Crystal, Space group, Method, Result
GaAl5N3As3, P3m1, rVV10, density of states within about 0.4 eV of the Fermi energy 0.086 states/eV per atom
GeTiS2Se2, P3m1, rVV10, density of states within about 0.4 eV of the Fermi energy 0.331 states/eV per atom; G_VRH 17.61 GPa; Hill-averaged Young's modulus 45.81 GPa; C11 111.1 GPa; C12 39.91 GPa; C13 16.14 GPa
In3S2, C2/m, vdW-DF-cx, density of states within about 0.4 eV of the Fermi energy 0.199 states/eV per atom
Hf2Pd3Pt3, Fmmm, DFT-LDA, density of states within about 0.4 eV of the Fermi energy 0.310 states/eV per atom
Ba3Mn2S6, I4/mmm, GGA-PBEsol, density of states within about 0.4 eV of the Fermi energy 0.314 states/eV per atom; spin polarization near E_F 67.82 %; maximum spin magnetic moment on a single atom 3.399 Bohr magnetons
Hf3Rh2Cu, P4/mmm, r²SCAN, density of states within about 0.4 eV of the Fermi energy 0.711 states/eV per atom
InScTi2Ag2, I4mm, DFT-LDA, density of states within about 0.4 eV of the Fermi energy 1.287 states/eV per atom; maximum spin magnetic moment on a single atom 0.000 Bohr magnetons
Nb6Pt3CuNi2, C2/m, r2SCAN+rVV10, density of states within about 0.4 eV of the Fermi energy 0.647 states/eV per atom; alloy formation enthalpy from the P4/mmm parent compounds Nb2PtNi and Nb2PtCu -1.746 meV per atom
Ta2Mo2Se5Te3, P3m1, HSE, density of states within about 0.4 eV of the Fermi energy 0.157 states/eV per atom; spin polarization near E_F -9.63 %; maximum spin magnetic moment on a single atom 0.485 Bohr magnetons
ZrAg4, I4/m, r2SCAN+SOC, density of states within about 0.4 eV of the Fermi energy 0.449 states/eV per atom
B2 TiCo, -, r2SCAN+SOC, density of states within about 0.4 eV of the Fermi energy 0.644 states/eV per atom; maximum spin magnetic moment on a single atom 1.380 Bohr magnetons; magnitude of the largest atomic orbital magnetic moment 0.039 Bohr magnetons
W2TiMoTe8, P3m1, vdW-DF-cx, density of states within about 0.4 eV of the Fermi energy 0.288 states/eV per atom
Ba2CuO3, Immm, r²SCAN, density of states within about 0.4 eV of the Fermi energy 0.125 states/eV per atom
Au3Cu5, Cmmm, HISS, density of states within about 0.4 eV of the Fermi energy 0.217 states/eV per atom
Mg4Cu4Sn3Sb, P-43m, GGA-PBEsol, density of states within about 0.4 eV of the Fermi energy 0.262 states/eV per atom; G_VRH 39.25 GPa; Hill-averaged Young's modulus 99.93 GPa; highest Γ-point phonon frequency of the simulation cell 244.9 cm-1; VRH Poisson's ratio 0.273; polycrystalline P-wave velocity 4.609 km s⁻¹
PbS2, P63mc, DFT-LDA, density of states within about 0.4 eV of the Fermi energy 0.365 states/eV per atom